DD-PBE0 on HSE06 geometries gives the complex formed by a vanadium-for-silicon substitution and a phosphorus-for-silicon substitution in 4H-silicon carbide (4H polytype, charge 0, spin 1, on the quasi-cubic site of Si and the quasi-cubic site of Si, about C1 symmetry, nucleus: Si with 4 C at 1.85 to 1.90 Å, 3.04 Å from the atom with the most spin) (remark: the isotropic part lacks core polarization) an isotropic part of the ²⁹Si hyperfine tensor of -17.2 MHz and a ²⁹Si dipolar hyperfine coupling T (A∥ = a_iso + 2T) of -0.81 MHz.